Simulation summary

Q: What does r2SCAN give for Ru on Zn's site in wurtzite ZnO (space group P63mc) (charge +2)?
A: The Ru displacement from the ideal lattice site is 0.33 Å.